Calculated properties

formula & space group & system & theory & result \\
\hline
YTaN & Cmcm & - & DFT (r2SCAN) & magnetic moment 0.00 μB per atom \\
Y$_{2}$Zr$_{2}$O$_{7}$ & Amm2 & (1 0 2) surface plane & DFT (r2SCAN) & surface energy 0.90 J/m² \\
Cu$_{3}$AsP & R-3m & - & r2SCAN+rVV10 & volume 14.5 Å³ per atom \\
Sc$_{10}$ZrO$_{2}$N$_{10}$ & C2/m & - & DFT (r2SCAN) & shear modulus 148 GPa; Young's modulus 355 GPa \\
VSeF$_{2}$ & Pmmn & - & r2SCAN+U+rVV10 & volume 17.8 Å³ per atom \\
YMo$_{4}$N$_{5}$ & Pmma & - & DFT (r2SCAN) & volume 12.1 Å³ per atom \\
BaSnS$_{3}$ & Pnma & - & r2SCAN+rVV10 & bulk modulus 56 GPa \\
FeGaN$_{2}$ & I-42d & - & DFT (r2SCAN) & magnetic moment 0.00 μB per atom \\